Computed values

Formula & System & Method & Remark & Activation barrier from the adsorbed reactant [eV] \\
\hline
reaction Mo(CH2CHCH2)Cp(CO)2* → Mo(CH2CHCH2)(CO)2* + (Cp)* on Mo(110) precovered with 2.9 CH2CHCH2 per nm² & periodic surface cell of 1.75 square nanometres & optB88-vdW//rev-vdW-DF2 & the same calculation in rev-vdW-DF2 missed its lab check on clean surfaces' barriers; the layer rearranges into a higher form than its reference, and a lower one may exist; an adsorbed state may be short-lived; the search may have missed a lower arrangement of the layer; a lower path may have been missed; only an estimate, as no saddle converged; DFT didn't follow the whole path & 3.00 \\
the reaction Si(CH3)(OC(CH3)(CHC(CH3)(O)))* → SiOC(CH3)(CHC(CH3)(O))* + CH3* on Ru(0001) & - & RPBE//rev-vdW-DF2 & - & 1.70 \\